Simulation summary

Within r2SCAN+rVV10, CsNbS3 (Cmc2_1, #36) is found to have a theoretical Kane energy of the transition across the least direct gap of 0.00 eV.
Ba2Zn3As2O2 (I4/mmm) was studied in r²SCAN, where its theoretical Kane energy of the transition across the least direct gap equals 1.86 eV and its theoretical height of the onset of absorption above the band gap equals 0.41 eV.
NaCaNbS4 (Pnma, #62) was studied in r2SCAN+rVV10, where its theoretical Kane energy of the transition across the least direct gap equals 0.04 eV.
Within r2SCAN+rVV10, ordered K0.5Na0.5BeF3 (P1, #1) (gap: HSE06, wavelength: 589, thickness: 500) is found to have a theoretical Kane energy of the transition across the least direct gap of 0.23 eV.
BaHfS3 (Pnma) was studied in r²SCAN, where its theoretical Kane energy of the transition across the least direct gap equals 0.00 eV.
Ra2TiSnO6 (Fm-3m, #225) was studied in r²SCAN, where its theoretical Kane energy of the transition across the least direct gap equals 0.00 eV.
Rb4BeP2 (R-3m, #166) was studied in r2SCAN+rVV10, where its theoretical Kane energy of the transition across the least direct gap equals 0.00 eV.
niobium oxydibromide (NbOBr2) (C2, #5) (gap: HSE06, wavelength: 435, thickness: 500) was studied in r2SCAN+D4, where its theoretical Kane energy of the transition across the least direct gap equals 0.00 eV.
Within r2SCAN+rVV10, technetium trioxide fluoride (TcO3F) (P-42_1m, #113) is found to have a theoretical Kane energy of the transition across the least direct gap of 0.00 eV.
ScSBr (Pmmn, #59) (gap: G0W0, wavelength: 589, thickness: 500) was studied in r²SCAN, where its theoretical Kane energy of the transition across the least direct gap equals 0.00 eV.
Ra2MgCl6 (Fm-3m, #225) (gap: HSE06, wavelength: 589, thickness: 500) was studied in r2SCAN+rVV10, where its theoretical Kane energy of the transition across the least direct gap equals 0.18 eV.
HgIn2S2 (P-3m1, #164) was studied in r2SCAN+rVV10, where its theoretical Kane energy of the transition across the least direct gap equals 3.43 eV.
Within r2SCAN+rVV10, chalcopyrite cadmium germanium diphosphide is found to have a theoretical Kane energy of the transition across the least direct gap of 4.44 eV.
Rb2NiBr6 (I4/mmm, #139) was studied in r2SCAN+rVV10, where its theoretical Kane energy of the transition across the least direct gap equals 3.09 eV and its theoretical height of the onset of absorption above the band gap equals 0.12 eV.
Within r2SCAN+rVV10, SrTiCl6 (P42/m) is found to have a theoretical Kane energy of the transition across the least direct gap of 0.00 eV.
Within r²SCAN, Ba4BeO3Te2 (P6_3/mmc, #194) is found to have a theoretical Kane energy of the transition across the least direct gap of 0.64 eV.